DFT results

TiGeC2 (P63mc) by PET-OMat-S (machine-learned potential) → elastic constant C44 43.31 GPa, Poisson's ratio (Hill average) 0.308, longitudinal speed of sound in a polycrystal 7.306 km/s, transverse speed of sound in a polycrystal 3.848 km/s, elastic Debye temperature 546.5 K
Ni3Sn3Bi (Cm) by SevenNet-0 (machine-learned potential) → bulk modulus 92 GPa
IrPd3Si4 (P4mm) by SevenNet-l3i5 (machine-learned potential) → lowest optical phonon at the zone centre (negative if imaginary) 61.35 cm⁻¹
AuCuSn8 (C222), +1.5% shear strain between [100] and [001] by DFT (r2SCAN) (remark: doubtful) → density of states within about 0.2 eV of the Fermi level 0.414 states/eV per atom